First-principles data

Compound & System & Functional & Remark & Result \\
\hline
Ru(CH2CHCHCH2)(PhEt) adsorbed on Ru(10-15) precovered with 5.9 CO per nm² & 1.69 nm² cell, PhEt: ethylbenzene & rev-vdW-DF2 & this method missed its lab check on clean surfaces; an adsorbed state may be short-lived & adsorption energy (negative if bound) -4.00 eV; change in adsorption energy from the clean surface (positive if weaker) 0.52 eV \\
CH4 adsorbed on GaAs(100)-(2×2), ending in As dimers with one H each & coverage 0.78 per nm², intact & HSE06-D3//r²SCAN+rVV10 & not checked against measurements & adsorption energy (negative if bound) -0.21 eV \\
BCl3 adsorbed on GaN(10-10), with one NH2 on each top Ga and one H on each top N & coverage 1.01 per nm², intact & ωB97M-V//r²SCAN+rVV10 & not checked against measurements & adsorption energy (negative if bound) -2.06 eV \\
MoF$_6$ adsorbate on bixbyite In$_2$O$_3$(111) bearing 3.4 bridging F per nm² from fluorination & undissociated, 0.56 molecules/nm² & ωB97M-V//r²SCAN+rVV10 & not checked against measurements; at best metastable, as a reacted form is lower in r2SCAN+rVV10; a bond of the surface opens & adsorption energy (negative if bound) -1.71 eV \\
N$_2$O(ads) on CO-precovered Rh(111) with a CO areal density of 9.9 × 10^14 cm⁻² & slab area 1.01 × 10⁻¹⁴ cm² per cell & rev-vdW-DF2 & this method missed its lab check on clean surfaces & adsorption energy (negative if bound) -0.54 eV; change in adsorption energy from the clean surface (positive if weaker) 0.06 eV \\
B$_2$H$_6$ on 1L h-BN, free-standing & undissociated, 0.74 molecules/nm² & HSE06-D3//r²SCAN+rVV10 & not checked against measurements & adsorption energy (negative if bound) -0.25 eV \\
CH$_3$ on Si-terminated NiSi$_2$(111) with 9.5 Cl atoms per nm² preadsorbed & slab area 1.15 × 10⁻¹⁴ cm² per cell & optB88-vdW//rev-vdW-DF2 & the same calculation in rev-vdW-DF2 missed its lab check on clean surfaces; the surface itself rearranges; the layer rearranges into a higher form than its reference, and a lower one may exist & adsorption energy (negative if bound) -1.79 eV; change in adsorption energy from the clean surface (positive if weaker) 0.90 eV \\
SiH2Cl2 adsorbed on Ru/Si-terminated CsCl-type RuSi(110) precovered with 16.5 Ru per nm² & slab area 0.97 × 10⁻¹⁴ cm² per cell & rev-vdW-DF2 & this method missed its lab check on clean surfaces; the program warned about an electronic state; an adsorbed state may be short-lived; it may split as it lands & adsorption energy (negative if bound) -0.77 eV \\